First-principles data

Compound & Case & Method & Remark & O 1s BE shift (initial state only) vs. mean O BE of the defect-free film [eV] & Initial-state oxygen 1s core-electron binding energy minus that of the same atom without the defect [eV] \\
\hline
amorphous phase of InGaZnO$_4$ (3 K/ps quench) & O atom (bonded to 3 In; 2.48 Å from the defect) at interstitial H (charge -1; as H on metal; nearest metals Zn at 1.6 Å, Zn at 1.9 Å, In at 2.5 Å, Zn at 2.7 Å and In at 2.8 Å) & r2SCAN meta-GGA & not checked against measurements; a learned potential made the glass; usually not the lowest form at this charge; includes a lasting rearrangement of the glass; without the cell's charged background, about 0.2 eV higher per unit of positive charge; with the core hole its sign may differ & -0.61 & -0.14 \\